formula, symmetry, system, method, remark, result
Sc5SbSe4, #71, -, DFT-PBEsol, -, Debye temperature ΘD from the average sound velocity 343.5 K
InMnF3, #12, "(100) surface, 16.2 Å thick film", DFT-HSE06, not the ground state, computed energy band gap 3.30 eV
Zr3IrN, #63, "neutral Zr-on-Ir antisite, 30-atom supercell, referenced to the pure elements", BLYP, doubtful: it includes the strain energy of another functional's geometry, formation energy E_f 3.50 eV
NbW2Mo3, Cmmm, "(010) surface, 9.5 Å film", DFT-HSE06, -, work function φ 3.78 eV
Ba2Zr3O8, C2/m, -, DFT-HSE06, -, computed energy band gap 5.49 eV
CuGeAsSe, R3m, "(11-20) surface, 7.9 Å film", vdW-DF2, -, E_vac − E_CBM 4.83 eV
Pb8SSe6Te, Cmmm, "Sb substituting for Se (site 2 of 2), 1 in 12", MACE-MPA-0 (machine-learned potential), -, substitution energy 1.69 eV
BaCaPb, #62, "Bi-on-Pb substitution, 1-in-8 replacement", DFT-r2SCAN, -, computed maximum gap around the Fermi energy 0.496 eV; computed E_LUMO − E_HOMO 0.000 eV
Y12Ni6Sn, #204, "Pt-on-Ni substitution, 1-in-12 replacement", SevenNet-0 (machine-learned potential), -, substitution energy -1.62 eV
SnHfSe3, #11, "isolated sheet, thickness 1 layer", r2SCAN+rVV10, -, average nearest-neighbor distance 2.676 Å; thickness t measured between outermost atomic centres 6.526 Å; a-axis lattice constant 3.829 Å; b 7.379 Å
In2GaPSb2, #156, "(11-20) surface, 8.7 Å thick film", DFT-HSE06, -, E_vac − E_CBM 3.69 eV
molybdenum dioxide, #225, "(110) surface, 8.7 Å thick film", r2SCAN+D3(BJ)-ATM, -, surface energy σ 1.99 J m⁻²
BaYCuTe3, #63, "As-on-Te substitution (6-fold site), 1-in-18 replacement", PET-OMAD-S+D3(BJ) (machine-learned potential), -, substitution energy 1.04 eV
AgIn3, #187, "(11-20) surface, 6.5 Å thick film", DFT-r2SCAN, "doubtful: the cells may differ in a second way, such as a distortion that only some of them made, so their differences needn't come from the stated change", surface energy σ 0.36 J m⁻²
Ga2AlN2P, #186, -, optB88-vdW, -, average DOS within approximately ±0.4 eV of the Fermi level 0.052 states/eV per atom
TaNbMnB4, #44, -, PBEsol+DMFT, -, maximum long-time d-shell magnetic moment in the paramagnetic phase 1.863 μB; maximum short-time (τ = 0) d-shell moment 2.505 μB